DFT results

HSE06+BSE predicts that monoclinic C2H6Mg (space group P21/c) has a real part of the complex refractive index at 589 nm with excitonic effects of 1.919.

DFT-HSE06 gives hexagonal Cd5MgSe6 (space group P-62m) (in the Ca5MgSe6 lattice) a calculated VBM–CBM gap of 0.63 eV.

DFT-PBEsol predicts that orthorhombic AlAs3Ga4P2 (space group Imm2) has an average volume per atom of 21.7 A^3/atom.

DFT-PBEsol predicts that tetragonal Cr3MnTe4 (space group P-42m) has a net spin moment of 0.10 μB per atom.

DFT-PBEsol predicts that orthorhombic AuS3SnY (space group Cmcm) ((001) in-plane biaxial strain of +1.5%) has an average volume per atom of 24.0 A^3/atom.

LAK predicts that orthorhombic CaCu2O3 (space group Pmmn) (-1.5% axial strain in the [100] direction) has a calculated VBM–CBM gap of 0.00 eV.

DFT-r2SCAN gives Nb2MoO8 (space group Cmm2) (+1% biaxial strain in the (001) plane) a calculated VBM–CBM gap of 1.56 eV.

DFT-PBEsol gives Co5Al7 (space group Amm2) a net spin moment of 0.06 μB per atom.